Computed values

HfSc$_2$PdCu$_2$Zn$_3$ [Amm2], -0.75% biaxial strain in the (001) plane by DFT (PBEsol) => average DOS within approximately ±0.2 eV of the Fermi level 0.731 states/eV per atom, strain energy per atom 0.884 meV per atom, average of the two in-plane principal stresses (tension taken as positive) -1.157 GPa
Ti$_4$MoCu$_3$ intermetallic [P4/mmm], -1.6% uniaxial strain along [100] by DFT (PBEsol) => average DOS within approximately ±0.2 eV of the Fermi level 1.016 states/eV per atom, spin polarization around the Fermi energy -1.24 %, largest local spin magnetic moment μ$_{spin}$ 0.556 μ_B, strain energy per atom 1.253 meV per atom, uniaxial normal stress (compression negative) -1.534 GPa
HfNbVTe$_6$ (hafnium niobium vanadium telluride) [P3m1] by rev-vdW-DF2 => average DOS within approximately ±0.2 eV of the Fermi level 0.662 states/eV per atom, spin polarization around the Fermi energy 32.02 %, largest local spin magnetic moment μ$_{spin}$ 1.335 μ_B
chromic fluoride [Pm$\bar{3}$m] by LDA+SOC => average DOS within approximately ±0.2 eV of the Fermi level 0.656 states/eV per atom, largest local spin magnetic moment μ$_{spin}$ 3.092 μ_B, max. abs. orbital moment on a single atom 0.109 μ_B; vs experiment: CrF3 (R-3c): ordered moment = 3 μB (for Cr, 4.2 K)
Zr$_5$TaGe$_4$ (zirconium tantalum germanide) [P4/m], -1% biaxial strain in the (001) plane by r2SCAN meta-GGA (remark: doubtful: the k-mesh, or the interpolation on it, may be too coarse) => average DOS within approximately ±0.2 eV of the Fermi level 0.631 states/eV per atom
Hf$_2$CTe [P6$_3$/mmc] by DFT (PBEsol) => average DOS within approximately ±0.2 eV of the Fermi level 0.208 states/eV per atom, Hill shear modulus 108.4 GPa, Young's modulus (Voigt–Reuss–Hill average) 264.7 GPa, elastic stiffness c11 282.0 GPa, elastic stiffness c12 83.08 GPa, elastic stiffness c13 99.05 GPa
ScP [P63/mmc] by PBEsol+SOC => average DOS within approximately ±0.2 eV of the Fermi level 0.176 states/eV per atom
CrIr$_3$ intermetallic [Pm$\bar{3}$m], +0.75% shear strain between [110] and [001] by OFR2 => average DOS within approximately ±0.2 eV of the Fermi level 0.705 states/eV per atom, average electron speed at the Fermi level 5.810 10⁵ m/s, spin polarization around the Fermi energy 40.42 %, largest local spin magnetic moment μ$_{spin}$ 1.923 μ_B, strain energy per atom 0.677 meV per atom, shearing stress (τ) 2.094 GPa
Cu2Te2Se [C2/m] by DFT (PBEsol) => average DOS within approximately ±0.2 eV of the Fermi level 0.489 states/eV per atom
Pd$_3$InSn$_2$ intermetallic [P$\bar{6}$m2], at 2 GPa by r2SCAN meta-GGA => average DOS within approximately ±0.2 eV of the Fermi level 0.445 states/eV per atom
Cu$_4$MnTe$_3$Se [Cm] by AM05 => average DOS within approximately ±0.2 eV of the Fermi level 0.374 states/eV per atom, spin polarization around the Fermi energy 56.81 %, largest local spin magnetic moment μ$_{spin}$ 3.385 μ_B
Au$_6$InSn$_2$ intermetallic [C2/m], +1.5% shear strain between [100] and [010] by BEEF-vdW => average DOS within approximately ±0.2 eV of the Fermi level 0.350 states/eV per atom
ZrTaAg8 [Cmmm] by r2SCAN meta-GGA => average DOS within approximately ±0.2 eV of the Fermi level 0.607 states/eV per atom
WAu$_4$ intermetallic [I4/m] by rev-vdW-DF2 => average DOS within approximately ±0.2 eV of the Fermi level 0.982 states/eV per atom
TiRu$_2$Pt intermetallic [P4/mmm] by DFT (PBEsol) => average DOS within approximately ±0.2 eV of the Fermi level 1.023 states/eV per atom, average electron speed at the Fermi level 4.099 10⁵ m/s
BaHgIn [P63/mmc] by HSE06 hybrid DFT (remark: doubtful) => average DOS within approximately ±0.2 eV of the Fermi level 0.521 states/eV per atom
Hf$_3$B$_2$N [P$\bar{3}$m1], +2.4% uniaxial strain along [0001], other dimensions held by HSE06 hybrid DFT => average DOS within approximately ±0.2 eV of the Fermi level 0.263 states/eV per atom, strain energy per atom 8.152 meV per atom, uniaxial normal stress (compression negative) 8.058 GPa
TaCo$_4$Cu intermetallic [F$\bar{4}$3m], +3% biaxial strain in the (001) plane by BEEF-vdW => average DOS within approximately ±0.2 eV of the Fermi level 1.297 states/eV per atom, spin polarization around the Fermi energy -54.51 %, largest local spin magnetic moment μ$_{spin}$ 0.918 μ_B
Mn$_2$Fe$_3$Al$_4$ intermetallic [P$\bar{3}$m1] by r2SCAN meta-GGA => average DOS within approximately ±0.2 eV of the Fermi level 0.468 states/eV per atom, spin polarization around the Fermi energy -24.61 %, largest local spin magnetic moment μ$_{spin}$ 3.176 μ_B
CdCoOS [P4/nmm] by BLYP => average DOS within approximately ±0.2 eV of the Fermi level 0.892 states/eV per atom, spin polarization around the Fermi energy -67.32 %, largest local spin magnetic moment μ$_{spin}$ 2.012 μ_B
TiSn2S2Te2Se2 [C2/m] by HSE06+D3(BJ) (remark: doubtful) => average DOS within approximately ±0.2 eV of the Fermi level 0.130 states/eV per atom
Ba$_2$NiPtSe$_6$ (barium nickel platinum selenide) [P$\bar{3}$m1] by MN15-L => average DOS within approximately ±0.2 eV of the Fermi level 0.283 states/eV per atom
Au3CoIn2 [P3m1] by v2-sregTM => average DOS within approximately ±0.2 eV of the Fermi level 0.393 states/eV per atom, spin polarization around the Fermi energy -8.00 %, largest local spin magnetic moment μ$_{spin}$ 1.630 μ_B
BaPtCdGa$_2$ intermetallic [I$\bar{4}$m2], on the lattice of BaPtZnGa2 by BLYP => average DOS within approximately ±0.2 eV of the Fermi level 0.634 states/eV per atom